First-principles data

Q: What does r²SCAN give for MgHf2O5 in Cmcm?
A: The electron effective mass is 0.50 electron masses.

Task: estimate the r²SCAN result for Li2BaGeO4 in I-42m.
Answer: electron effective mass 0.47 electron masses

Q: What does HSE06 give for Ge2BiInTe5 in Cm?
A: The electron effective mass is 0.19 electron masses.

Task: estimate the SCAN+rVV10 result for Y4TeSe3At4 in Cm (remark: doubtful).
Answer: electron effective mass 0.95 electron masses

Q: What does r²SCAN give for Na2MgBrClI2 in Immm?
A: The electron effective mass is 0.47 electron masses.

Q: What does mBJ give for ZnGa2STe3 in P1?
A: The electron effective mass is 0.27 electron masses.

Task: estimate the BEEF-vdW result for Li4Sr3SnGeN6 in Cm.
Answer: electron effective mass 0.28 electron masses

Task: estimate the PBEsol+D3 result for RbPbTlBr6 in P312 (remark: doubtful: it relaxed to a cell whose proportions differ from the given one's by over 8%).
Answer: electron effective mass 0.61 electron masses

Task: estimate the r²SCAN result for Rb2ZrCl4Br2 in I4/m (remark: doubtful).
Answer: electron effective mass 2.14 electron masses

Task: estimate the BEEF-vdW result for Au2CdSiSeTe3 in Cm (remark: doubtful: the gap is so narrow that the bands may be inverted).
Answer: electron effective mass 0.08 electron masses

Task: estimate the r²SCAN result for Cu4Zn2Si2Se5S3 in P1.
Answer: electron effective mass 0.18 electron masses

Task: estimate the r²SCAN result for Cu2GaAlOSe3 in P1.
Answer: electron effective mass 0.14 electron masses

Q: What does HISS give for In3BP3As in Cm?
A: The electron effective mass is 0.18 electron masses.

Task: estimate the PBEsol result for Cs4InF5 in I4.
Answer: electron effective mass 1.02 electron masses

Task: estimate the PBEsol result for Ba3Hf2S7 in I4/mmm.
Answer: electron effective mass 0.23 electron masses

Q: What does mBEEF give for CdSbSe3 in R-3?
A: The electron effective mass is 0.17 electron masses.

Task: estimate the PBEsol result for CsNa2I3 in P-3m1.
Answer: electron effective mass 0.29 electron masses

Task: estimate the LDA result for CaZnAsCl in R-3m.
Answer: electron effective mass 0.15 electron masses

Q: What does r²SCAN give for GaAl2SbP2 in Cm (remark: doubtful)?
A: The electron effective mass is 0.36 electron masses.

Q: What does r²SCAN give for SrSi4O9 in P-6c2?
A: The electron effective mass is 0.53 electron masses.

Task: estimate the GAM result for B3N2P in I-4m2.
Answer: electron effective mass 0.48 electron masses

Task: estimate the rVV10 result for Sn3PtS4Se2Te2 in Cm (remark: doubtful: the gap is so narrow that the bands may be inverted).
Answer: electron effective mass 0.39 electron masses

Task: estimate the r²SCAN result for Ca2AuP in R3m.
Answer: electron effective mass 0.48 electron masses

Q: What does LDA give for InSbS3 in Pmn2_1?
A: The electron effective mass is 0.45 electron masses.

Q: What does r2SCAN+D3(BJ) give for BeHgGe2P4 in I-4 (remark: doubtful)?
A: The electron effective mass is 0.28 electron masses.

Q: What does PBEsol give for Cs2Li2SnO4 in C2/m?
A: The electron effective mass is 0.42 electron masses.

Q: What does PBEsol give for La2YLuO6 in P-6m2?
A: The electron effective mass is 0.52 electron masses.

Q: What does TASK give for Cs2RbIrO6 in Fm-3m?
A: The electron effective mass is 2.12 electron masses.

Q: What does rVV10 give for HfTiN2Br2 in P2/m?
A: The electron effective mass is 1.39 electron masses.

Q: What does HSE06 give for AgZnSH in R-3m?
A: The electron effective mass is 0.77 electron masses.

Q: What does r²SCAN give for B2NP in Pmn2_1?
A: The electron effective mass is 0.47 electron masses.

Task: estimate the SOGGA11 result for AgCuAl2S4 in I-42m.
Answer: electron effective mass 0.21 electron masses